Computed values

HSE06-D3(BJ)//r²SCAN+rVV10 with a CCSD(T) cluster correction run on α-cristobalite SiO2(101) with a single-silanol density of 4.9 nm⁻², reaction O-AlMe2* + OH → O-AlMe(OH)* + Me (ligand's substitution by a radical; following O-H* + AlMe3 → O-AlMe2* + CH4; the grafted Al is bonded to one O and one OH of the surface), calculated in a cell of 1.63 square nanometers (remark: not checked against measurements; an electron probably moves on adsorption; the surface has already gained unpaired spins) finished: activation energy from the adsorbed state = 0.07 eV